First-principles data

compound	symmetry	case	functional	remark	result	experiment
Nb6InPb	No. 200	+3% biaxial strain in the (001) plane	PET-OMAD-S (machine-learned potential)	-	atomic volume 19.1 Å3/atom	-
YHfC2	No. 166	-	DFT-PBEsol	-	atomic volume 13.8 Å3/atom	-
BaSrMo2O6	No. 123	+2% biaxial strain in the (110) plane	DFT (LDA)	-	DOS within ~0.2 eV of EF 0.366 states/eV per atom	-
β-NaFeO2-type ZnGeN2	-	+3% uniaxial strain along [010], other dimensions held	DFT-PBE	-	calculated minimum direct energy gap 1.492 eV	unstrained ZnGeN2 (Pna21): band gap = 3.2 eV
zinc-blende SiC	-	at 10 GPa	PW91	-	relative permittivity εr (electronic contribution, averaged over directions) 6.850; directionally averaged long-wavelength refractive index 2.617; linear birefringence (e-ray index minus o-ray index) 0.000	SiC (3C, F-43m) at ambient pressure: electronic permittivity = 6.52 (index squared extrapolated to zero photon energy, refractive index extrapolation), refractive index = 2.55 (300 K, infrared); SiC (α (4H or 6H)) at ambient pressure: size of the birefringence = 0.043 (single crystal, at 589 nm)
InGaAlP3	No. 156	-	DFT-PBEsol	-	softest optical mode frequency at q = 0 (negative if unstable) 59.16 cm^-1	-
CuAl3	P4/mmm	-	DFT-PBE	doubtful	mean carrier speed at the Fermi energy 11.10 10⁵ m/s; polycrystalline Poisson's ratio ν (Hill average) 0.286; polycrystalline P-wave velocity 6.247 km/s	-
La2MnCoSi2	No. 115	+1.2% uniaxial strain along [110]	DFT-PBEsol	-	atomic volume 19.4 Å3/atom	-
B2 AlCo	-	-	SCAN	-	atomic volume 11.1 Å3/atom	-
NbWCo6	No. 187	-	DFT-PBEsol	-	DOS within ~0.2 eV of EF 0.987 states/eV per atom; spin polarization near the Fermi level 6.33 %; maximum local spin moment 0.080 Bohr magnetons	-
Sr2RuNbO6	I4/m	-0.75% biaxial strain in the (001) plane	PBEsol+D3(BJ)-ATM	-	total magnetic moment per atom 0.10 Bohr magnetons per atom	-
zinc-blende AlAs	No. 216	at 2 GPa	DFT-PBEsol	-	lattice parameter along the a axis 5.632 Å; density 3.789 g cm⁻³; average nearest-neighbor distance 2.439 Å; minimum distance from As to its nearest neighbors 2.439 Å; maximum distance from As to its first-shell neighbors 2.439 Å; dilatation ΔV/V -2.576 %	AlAs (F-43m) at ambient pressure: density = 3.729 g/cm³ (300 K); AlAs (zincblende, F-43m) at ambient pressure: a = 5.661 Å (298 K)
GeSi4C5	No. 160	on the lattice of SnSi4C5	WC	-	calculated Eg 1.18 eV	-
Mo2Ir	Fm-3m	-	DFT-PBEsol	-	atomic volume 17.7 Å3/atom	-
In3GaAl3P7	No. 160	-	DFT-PBEsol	-	density 3.761 g cm⁻³; average nearest-neighbor distance 2.414 Å; lattice parameter along the a axis 3.986 Å; cell length c 68.53 Å; average distance from the P site to its 4 nearest neighbors 2.445 Å	-
InAlSb2	Pmn21	-	DFT-PBE	-	atomic volume 33.3 Å3/atom	-